Simulation summary

Crystal; Symmetry; Functional; Magnetic moment per atom [μB per atom]
Zn2SbI; I-42d; r2SCAN+rVV10; 0.00
Ti2Ir2ZnSn2; I-42d; DFT-r2SCAN; 0.00
6R-CaGe2; -; rev-vdW-DF2; 0.00
Rb2BiF5; P4mm; DFT-r2SCAN; 0.00
CuGe2P3; Imm2; DFT-HSE06; 0.00
LuMg2S3; C2/m; DFT-r2SCAN; 0.00
Li3LaSbP; P2/m; DFT-r2SCAN; 0.00
Tc2ZnSi2; I4/mmm; DFT-r2SCAN; 0.00
GaAlGeO5; C2/m; DFT-HSE06; 0.00
ZnNi(CN)4; Pccm; DFT-r2SCAN; 0.00
La2Mg; P-62m; DFT-r2SCAN; 0.00
AcTc4Ge2; Cmmm; DFT-r2SCAN; 0.00
Ru3OsSi4; Im-3m; DFT-r2SCAN; 0.00
YCuTe2; P63mc; r2SCAN+rVV10; 0.00
Nb3Os; Fm-3m; DFT-r2SCAN; 0.00
Rb4MgMoN4; I222; DFT-r2SCAN; 0.00
MAB phase Mo2AlB2; Cmmm; DFT-r2SCAN; 0.00
Sr2HfTiN4; P4mm; DFT-r2SCAN; 0.00
CaRh2As2; I4/mmm; DFT-PBEsol; 0.00
RbTl4Br5; P4/mmm; r2SCAN+rVV10; 0.00
Na2GeWN4; Pmn21; DFT-r2SCAN; 0.00
KLi2As; Pmmn; DFT-r2SCAN; 0.00
MgPd2As; Fm-3m; DFT-r2SCAN; 0.00
Ti3Co3B2P; P-62m; DFT-r2SCAN; 0.00
KGe5P7; Pmc21; r2SCAN+rVV10; 0.00
Zn3Al; Pm-3m; DFT-r2SCAN; 0.00
MgZrHg6; Fm-3m; DFT-PBEsol; 0.00
La2ThIn; P4/mmm; DFT-PBEsol; 0.00
Sc2V3Si4; P41212; DFT-r2SCAN; 0.00
TaSeS; P21/m; DFT-r2SCAN; 0.00
Be4O(SO4)3; F-43c; r2SCAN+rVV10; 0.00
LiSr2CuH6; Pm-3m; DFT-r2SCAN; 0.00